Simulation summary

We ran r²SCAN ΔSCF on r²SCAN+rVV10 geometries on a Zr atom (bonded to 4 Cl, and to 2 O of the surface) of intact adsorbed ZrCl4 on bare monoclinic HfO2(001) (coverage 0.95 per nm²) (remark: its lab check passed, but had no case like this; the surface is metastable, as it has a lower form; partly dissociated, with a bond stretched by over 18%; its calibration, in a metal, may not carry over; a bond of the surface opens; less sure for a transition metal in a compound) and found that its E_B(Zr 3d5/2) (adsorbate-free surface E_vac = 0, calibrated to one experimental line) is 187.60 eV.
We ran DFT-r2SCAN on an extra P atom in amorphous Ta50Si20N30 (relaxed from the largest voids, mean over sites) (remark: this method missed its lab check; a learned potential made the glass; the glass settled further at some sites; single hops understate the barrier to diffusion) and found that its smallest single-jump activation barrier is 1.40 eV and its solution energy at the saddle point of the lowest-barrier hop, relative to bulk P is 1.43 eV.
We ran rev-vdW-DF2 on the reaction Ru(CH2CHCH2)2(cod)* → Ru(CH2CHCH2)(CH2CCH2)(cod)* + H* on Ru(0001) precovered with 1.9 CH2CHCH2 per nm² (1.59 nm² cell, cod: 1,5-cyclooctadiene) (remark: this method missed its lab check on clean surfaces' barriers; it binds differently on the clean surface) and found that its change in transition-state energy from the clean surface, with both energies relative to the gas is 0.58 eV.
When a single Ru adatom on fluorinated α-Al2O3(0001), with 15.3 bridging F per nm² (unreacted with the surface) is calculated with DFT-PBEsol (remark: the same calculation in r2SCAN+rVV10 missed its lab check), the energy required to remove the adatom from the surface to vacuum as a free atom is 0.02 eV.
We ran HISS on V_Ga close to the coherent Al0.5Ga0.5N/GaN(0001) heterointerface, Al0.5Ga0.5N strained to GaN (6.2 Å deep into the GaN at interface 1 (Ga-face (0001) GaN vs Al0.5Ga0.5N), site with 4 N neighbours, Fermi energy at the GaN VBM, α-Ga as the Ga reservoir) (remark: one site in one model; a hybrid's energy for a metal is a doubtful reference; not checked against measurements) and found that its formation energy, charge state 0 is 7.98 eV, its formation energy, charge state -1 is 9.78 eV, its formation energy, charge state -2 is 12.06 eV and its formation energy, charge state -3 is 14.76 eV.
We ran rev-vdW-DF2//r²SCAN+rVV10 on the etch reaction CuCl2(s) + Hdmae(g) → CuCl(dmae)(g) + HCl(g) (dmae = 2-dimethylaminoethoxide) of bulk CuCl2 (C2/m) (remark: only r2SCAN+rVV10 has a lab check's verdict) and found that its overall reaction energy, normalised to the number of atoms removed is 1.43 eV.
When Ir_Si in beta-trisilicon tetranitride (charge -2, spin 1/2, about C1 symmetry, nucleus: N with 3 Si at 1.73 to 1.78 Å, 3.09 Å from the atom with the most spin) is calculated with DD-PBE0 on HSE06 geometries (remark: the ground state is unsure), the isotropic hyperfine parameter A_iso of ¹⁴N is 14.2 MHz, the axial part b of the ¹⁴N hyperfine interaction (A∥ = a_iso + 2b) is 2.28 MHz, the ¹⁴N NQCC is -2.18 MHz and the ∫(ρ↑ − ρ↓) dV over the atom's Voronoi cell is 0.057 electrons.
When the aqueous cleavage of the Si-Si bond of SiF-Si across the dimer of a nine-atom cage cut from Si(100) and capped with H (a cluster model of silicon) by water (associative mechanism, in pure water, 3 extra water molecules treated explicitly) is calculated with ωB97M-V/SMD//B3LYP-D4 (remark: this method missed its lab check), the Gibbs free energy of association of the separated reactants into the reactant complex at 25 °C is 22.3 kJ/mol, the first transition-state free energy with respect to infinitely separated reactants (silicon–oxygen bond formation and hydrogen transfer, 25 °C) is 76.6 kJ/mol, the Gibbs free energy of the first intermediate (adduct) relative to the separated reactants at 25 °C is 61.6 kJ/mol, the G(TS2) − G(separated reactants) for the Si–Si bond-breaking step at 25 °C is 65.9 kJ/mol, the G_rel of intermediate 2 after bond scission and attachment of a new group to the center (25 °C, reference: separated reactants) is 58.2 kJ/mol and the free energy of the third transition state (2 hydrogen transfers) relative to the isolated reactants at 25 °C is 63.9 kJ/mol.
We ran binary-encounter-Bethe (BEB) theory on G0W0 levels//ωB97X-D3(BJ) on gaseous Rh(Me-amd) (name: (N,N'-dimethylacetamidinato)rhodium) (remark: not checked against measurements; a ground state's spin is unsure) and found that its maximum total electron-impact ionization cross section is 26.0 Å² and its incident electron energy at maximum ionization cross section is 70 eV.
We ran DFT-PBEsol on a TaOClBr monolayer adopting the NbOI2 structure, bridging Cl and Br alternating, metals dimerized across Cl (undisplaced configuration, lattice relaxed independently) (remark: not checked against measurements; it has no polar well) and found that its relative energy (polar phase set to zero) is 0.0 meV per 8-atom cell.
We ran HSE06 on r²SCAN geometries on an H atom (neighbours Ga at 1.54 Å (which has 3 O), Ga at 1.93 Å (4 O); nearest O at 2.38 and 2.50 Å) at an O vacancy with one H 2.9 Å away (charge 0; as H on metal; the missing O was bonded to 3 Ga; the metals nearest to the vacant site are Ga at 1.4 Å, Ga at 1.8 Å, Ga at 2.6 Å, Ga at 3.4 Å and Ga at 3.5 Å) in amorphous-phase Ga2O3 (remark: a learned potential made the glass; this form is never the stable one in HSE06) and found that its s contribution to the local spin moment in the PAW sphere is 0.001 electrons.
When the ligand transfer F* + SiCl(CH3)3 → Cl* + SiF(CH3)3, which hands Cl to a top Zr atom (originally bonded to 5 F and 3 O) on fluorinated (-111) surface of monoclinic ZrO2 with 18.0 F atoms per nm² (1.33 nm² slab cell) is calculated with rev-vdW-DF2//r²SCAN+rVV10 (remark: not checked against measurements; the starting site has a lower form; the surface is metastable, as it has a lower form), the adsorption energy of the unreacted molecule (negative = exothermic) is -0.48 eV, the reaction energy to the adsorbed products, referenced to the separated reactants, excluding desorption is -0.37 eV and the energy of the separated products relative to the separated reactants, in the most stable surface configuration found is 0.04 eV.
When an O atom (neighbours Zn at 1.94 Å (which has 4 O), Zn at 2.00 Å (3 O), Zn at 2.00 Å (4 O), Zn at 2.13 Å (4 O); 2.59 Å from the defect) at an O vacancy (charge 0; the missing O was bonded to 4 Zn; nearest metals Zn at 1.6 Å, Zn at 1.8 Å, Zn at 1.9 Å, Zn at 2.1 Å and Zn at 3.5 Å) in indium zinc oxide (amorphous, 1 In per 3 Zn) (spectral broadening 1 eV, measured ZnO peak used as the energy calibration standard) is calculated with r²SCAN with half a core hole (remark: such values missed their lab check; a learned potential made the glass), the O K-edge onset energy (σ = 0.25 Mb) is 531.27 eV, the O K-edge absorption centroid position in the 528–548 eV window is 538.63 eV, the oxygen K-edge absorption peak energy (1st of 4 peaks) is 535.0 eV, the O K-edge absorption peak energy (2nd of 4 peaks) is 537.8 eV, the E_peak (O K-edge absorption, peak 3 of 4) is 542.1 eV and the 4th peak energy in O K-XANES (of 4 peaks) is 546.8 eV.
We ran r²SCAN+rVV10 on a Mo-site Nb next to a Se-site O in an unsupported 2H-MoSe2 monolayer (remark: not checked against measurements) and found that its E_bind (neutral defects, positive = bound) is 0.33 eV.
We ran r²SCAN+rVV10 on the initially bare hexagonal La2O3(0001) surface with 2 Br in place of each of 0.8 O per nm² (1.20 nm² slab cell) (remark: from a provisional projection) and found that its mean ICOHP in the starting surface of the lanthanum–oxygen back bonds that remain intact, surface La subsequently bonded to 1 added Br is -3.12 eV and its final-state average ICOHP of the unbroken back bonds to O of surface La atoms having 1 added Br neighbours is -3.31 eV.
We ran DFT-HSE06 on the B_Al–B_Al complex in aluminium nitride (AlN) (charge +1, spin 1/2, about C1 symmetry, nucleus: B with 3 N at 1.52 Å, part of the defect, 2.84 Å from the atom with the most spin) (remark: in a test radical the isotropic part was over 25% off the all-electron value) and found that its isotropic ¹¹B hyperfine coupling constant is 0.14 MHz and its A_dip(¹¹B) (A∥ = A_iso + 2A_dip) is 0.78 MHz.
When the band of the Si-O stretch of OH bonded to Si (mixed with the motion of the slab's own bonds; the higher in wavenumber of 2 such; 2 modes per cell) at the reacting site after the step O-HfCl3* + H2O → O-HfCl2(OH)* + HCl (earlier: HfCl4 binds at O-H and loses Cl as HCl) on low-cristobalite SiO2(101) (single-silanol coverage: 4.9 nm⁻²) (1.6 nm² per periodic cell) is calculated with r²SCAN+rVV10 (remark: the product may have lower forms), the ⟨d⟩ of the stretching bonds is 1.613 Å, the Cartesian interatomic force constant along the bond is 28.9 eV/Å² and the contribution of the assigned motion to the band is 62 %.
We ran binary-encounter-Bethe (BEB) theory on G0W0 levels//ωB97X-D3(BJ) on gaseous Ru(OMe)2 (name: dimethoxoruthenium) (remark: not checked against measurements) and found that its total electron-impact ionization cross section at 70 eV is 16.4 Å², its total electron-impact ionization cross section at 100 eV is 16.2 Å², its total electron-impact ionization cross section at 200 eV is 13.3 Å², its total electron-impact ionization cross section at 500 eV is 8.00 Å² and its total electron-impact ionization cross section at 1000 eV is 4.91 Å².
We ran optB86b-vdW on r²SCAN geometries on Ir_Si in tungsten silicide (WSi2) (I4/mmm) (Δμ_i ≤ 0 and vacancy E_f ≥ 0 as the only bounds on the rich limits, no limits from other compounds) (remark: not checked against measurements; may not be converged with the cell's size) and found that its heat of solution of bulk iridium at the W-rich limit is 2.04 eV and its heat of solution of bulk iridium at the Si-rich limit is 2.50 eV.
When P_Se in rock-salt lead(II) selenide is calculated with r²SCAN+rVV10, the Bader charge on P for defect charge state q = -1 is -1.10 e.
When O bound to the N vacancy in Ti2CN (I4_1/amd) is calculated with PBEsol on rescaled r²SCAN geometries (remark: not checked against measurements; the lowest interstitial has a host atom off its site, which may take a high barrier to reach; in the undisturbed crystal it would dissolve less, bind to vacancies much more strongly and perhaps move faster), the log₁₀ c_v for 50% O trapping at 100 °C (c_v in vacancies per host atom) is -67.4, the log₁₀ c_v for 50% O trapping at 400 °C (c_v in vacancies per host atom) is -37.3 and the log₁₀ c_v for 50% O trapping at 800 °C (c_v in vacancies per host atom) is -23.3.
We ran ωB97M-V//ωB97X-D3(BJ) on the gas-phase dissociation SbH2(OSiMe3)⁺ (in loosely held pieces) → SbH(OSiMe3) + H⁺ (remark: not checked against measurements) and found that its fragmentation energy at 0 K is 7.85 eV.
When the reaction Ti-O + HCl → Ti-Cl + H-O of one molecule with one Ti-O bond in vitreous TiO2 (lowest value found among bonds of this type) is calculated with rev-vdW-DF2 on r²SCAN+rVV10 geometries (remark: barely checked against measurements; a learned potential made the glass; probably about 0.2 eV too low, to judge by coupled cluster on molecules; the search is unsure in glasses with a metal; the molecule may have easier ways to react; the attacked bond doesn't fully break), the transition state energy E_TS (referenced to the free gas and pristine glass) is 0.44 eV.
We ran PBE0-D3(BJ)/SMD//B3LYP-D4 on Ti–O bond cleavage in Ti(OH)3-OTi(OH)3 (a cluster model of TiO2) by H2O2 in aqueous solution with the reagent's O–O bond left intact (3 additional explicit waters, etchant concentration 1 mol/L, via initial coordination of the entering group to the metal) (remark: this method missed its lab check; includes the metal's uptake of water; the metal may hold too few waters; forms with a further bridge, which can be much lower, were left out) and found that its Gibbs free energy of association of the separated reactants into the reactant complex at 25 °C is 15.9 kJ/mol, its relative Gibbs energy of TS1 (Ti-O formation, 25 °C, separated reactants taken as zero) is 12.8 kJ/mol, its relative free energy of the second transition structure (H transfer) at 25 °C, with the sum of the isolated reactants set to zero is 14.8 kJ/mol, its Gibbs energy of the 2nd intermediate with respect to the infinitely separated reactants at 25 °C (bond retained, new group other than water coordinated to the metal) is -3.5 kJ/mol and its G(TS3, H transfer) − G(isolated reactants) at 25 °C is -7.1 kJ/mol.